[RPBE ΔSCF on r²SCAN+rVV10 geometries] Mo(110) slab with a p(2×1) array of O adatoms in threefold-coordinated hollows (½ monolayer), C atom (bonded to H, 2 C and Mg; C-C 1.39 to 1.44 Å, C-Mg 2.40 Å) of intact adsorbed MgCp2, θ = 0.89 nm⁻² (remark: not checked against measurements; partly dissociated, with a bond stretched by over 18%): core-level C 1s binding-energy shift (relative to C bonded to H, 2 C and Mg in gaseous MgCp2, after adding the adsorbate-free surface's work function) = -1.08 eV
[harmonic transition-state theory on RPBE//rev-vdW-DF2] C2H4* → CH2CH* + H* on Ru(0001) precovered with 9.8 CH/nm², supercell area of 1.02 nm²: log10(k_f/s⁻¹) at 200 °C = 7.9, log10(k_f/s⁻¹) at 300 °C = 8.8, log10(k_f/s⁻¹) at 400 °C = 9.5, common logarithm of the rate constant of the back reaction in s⁻¹ per site, at 300 °C and unit coverages = 5.3
[r²SCAN on HSE06 geometries] cubic Y2O3 [Ia-3], Y monovacancy (V_Y), charge -2, spin 1/2, on the Y site with 6 O at a mean 2.28 Å, about C1 symmetry, nucleus: Y with 6 O at 2.24 to 2.30 Å, 4.37 Å from the atom with the most spin (remark: this charge is never the stable one): spin density integrated over the atom's Voronoi cell = 0.001 electrons
[r²SCAN ΔSCF] β-Si3N4 [P63/m], C–Ge complex (C_Si–Ge_Si), charge 0, atom: N with 1 C at 1.50 Å, 1 Si at 1.76 Å and 1 Ge at 1.84 Å, 1.5 Å from the defect (remark: such values missed their lab check): N 1s core-level shift relative to the same site in the perfect crystal = 0.57 eV, N 1s core-level binding energy shift relative to the average over N sites in the perfect crystal = 0.26 eV, N 1s BE shift due to initial-state effects, relative to the same lattice site in the pristine bulk = 0.89 eV, final-state relaxation contribution to the N 1s BE shift from the perfect-lattice value at the same site = -0.32 eV
[RPBE//r²SCAN+rVV10] Br-covered Ge(111), reaction H2(g) + Br* → H* + HBr(g) (exchange with a surface group; the two bonds swap partners) at a surface Ge atom, 1.25 nm² cell (remark: not checked against measurements): ΔE_rxn from the separated reactants to the separated products = 0.29 eV, pre-desorption reaction energy, from separated reactants to adsorbed products = 0.36 eV, energy of desorption of the gaseous product = -0.06 eV
[r²SCAN molecular dynamics] chlorinated monoclinic HfO2(-111), with 2.3 terminal Cl and 6.9 bridging Cl per nm², recoil ejection of Cl from the surface, kick 25° from the outward normal at a random open azimuth to the Cl atom, which has 1 Cl-Hf bond to the surface and is outermost, 1.31 nm² cell at 0 K, one trajectory after a recoil of 6.091 eV (remark: the fragment may still share charge with the slab where its flight was stopped): normal translational energy E_n of Cl at time 10.93 fs = 4.19 eV, normal translational energy E_n of Cl at time 21.52 fs = 3.24 eV, normal translational energy E_n of Cl at time 35.42 fs = 2.39 eV, normal translational energy E_n of Cl at time 48.72 fs = 1.87 eV, normal translational energy E_n of Cl at time 65.76 fs = 1.47 eV, normal translational energy E_n of Cl at time 83.97 fs = 1.27 eV
[ωB97M-V//r²SCAN+rVV10] amorphous SiO2 surface with an OH density of 4.1 nm⁻², reaction O-H* + GaMe3 → O-GaMe2* + CH4 (GaMe3 = trimethylgallium), surface cell area 1.45 nm² (remark: r2SCAN+rVV10 missed its lab check on barriers; one patch of a glass that a learned potential made; the slab has a lower form): ΔE‡ (from the adsorbed state) = 0.58 eV, saddle-point energy relative to the isolated reactants = -0.22 eV
[HSE06+D3(BJ)//r²SCAN+rVV10] cluster of 4 Al atoms on a 4H-SiC(0001) surface whose top-layer Si atoms are each terminated by a single H, most stable structure located, not reacted with the substrate (remark: the same calculation in r2SCAN+rVV10 missed its lab check; a larger cell may hold a lower, longer shape; the program warned about an electronic state): average adatom–adatom binding energy per atom of the cluster, isolated-adatom reference (positive = attractive) = 1.30 eV, binding energy per atom relative to free atoms (positive = bound) = 1.85 eV, energy to split into supported clusters of 2 and 2 atoms = 2.39 eV
[DFT (r2SCAN)] low-density a-InGaZnO4 model with ρ = 5.53 g·cm⁻³, Ga atom (bonded to 4 O; 3.47 Å from the defect) at interstitial H (charge -1; as H on metal; nearest metals Ga at 1.7 Å, Ga at 2.0 Å, Zn at 2.9 Å, Ga at 2.9 Å and Ga at 3.4 Å) (remark: not checked against measurements; a learned potential made the glass; usually not the lowest form at this charge; includes a lasting rearrangement of the glass; without the cell's charged background, about 0.2 eV higher per unit of positive charge; with the core hole its sign may differ): initial-state Ga 1s core-level shift (CLS) from the mean Ga binding energy in the defect-free film = -0.08 eV, initial-state chemical shift of the Ga 1s XPS binding energy from the same atom's defect-free value = 0.06 eV
[r²SCAN on HSE06 geometries] diamond cubic Si, Al–Au complex (Al_Si–Au_Si), charge -1, spin 1/2, about Cs symmetry, nucleus: Au with 3 Si at 2.36 to 2.40 Å and 1 Al at 2.53 Å, part of the defect, 2.4 Å from the atom with the most spin: spin density integrated over the atom's Voronoi cell = 0.162 electrons
[PBEsol on rescaled r²SCAN geometries] CuAl2 [I4/mcm], C-N interstitial pair, θ phase, 96-atom host supercell (remark: not checked against measurements): maximum binding energy among the configurations examined (attraction positive) = 0.274 eV
[ωB97M-V/SMD//B3LYP-D4] wet-chemical step in which aqueous OH⁻ breaks the Si-Br bond on post-halogen-etch silicon (modeled as the cluster SiH2(SiH3)-Br), reactants plus 3 explicit H2O, etchant conc. 1 M, direct non-adduct route (remark: this method missed its lab check; rough, as its top isn't a saddle): gas-phase electronic energy component of the Gibbs free energy of activation at 25 °C = -51.4 kJ mol⁻¹, continuum solvation contribution to the Gibbs energy of activation at 25 °C = 29.3 kJ mol⁻¹, zero-point component ΔE_ZPE of the Gibbs activation energy at 25 °C = 5.3 kJ mol⁻¹, thermal enthalpy contribution to the Gibbs free energy of activation at 25 °C = 1.1 kJ mol⁻¹, entropy correction (-TΔS) to the Gibbs activation energy at 25 °C = 46.8 kJ mol⁻¹
[ωB97M-V//r²SCAN+rVV10] AlCl3 molecule adsorbed on an amorphous Si2N2O surface bearing 1.7 NH2, 3.4 OH and 3.4 NH per square nanometer, not dissociated, surface concentration 0.85E14 cm-2 (remark: not checked against measurements; one small patch, and a learned potential made the glass; the surface is metastable, as it has a lower form; a bond of the surface opens): binding energy relative to ½ Al2Cl6 (negative = more stable than ½ Al2Cl6) = -1.65 eV
[scalar-relativistic MP2] isolated neutral S–Kr atom pair, lowest electronic state found, head-on collision, vs. center-of-mass energy (remark: not checked against measurements): classical turning point at 1000 eV = 0.525 angstrom
[HSE06 ΔSCF on r²SCAN+rVV10 geometries] pristine AlN (10-10) facet, Cl atom (bonded to Al, and to Al of the surface; one of 2 alike) of intact adsorbed AlCl3, θ = 1.08 nm⁻² (remark: not checked against measurements; at best metastable, as a reacted form is lower): ΔBE(Cl 2p3/2) vs. Cl bonded to Al in AlCl3(g) = -2.20 eV
[HSE06 + one-dimensional multiphonon theory] bixbyite In2O3 [Ia-3], Al on the In site (Al_In), In site, CN = 6 (O), d_avg = 2.19 Å, M = 1 μB (q = +1), 0 μB (q = 0), metastable at q = 0 (remark: the host also self-traps holes; from an extrapolated curve; such values missed their lab check badly, and real capture can be far faster): hole capture cross section by direct multiphonon emission at room temperature for the defect in charge state 0 = 1.2e-15 cm², hole capture cross section by direct multiphonon emission at 150 K for the defect in charge state 0 = 1.4e-15 cm², hole capture cross section by direct multiphonon emission at 450 K for the defect in charge state 0 = 1.2e-15 cm², hole capture coefficient C_p at room temperature by direct multiphonon capture, initial charge state 0 = 6.5e-09 cm³/s, thermal activation energy of σ_p near 300 K, hole capture by the defect in charge state 0 = 0.00 eV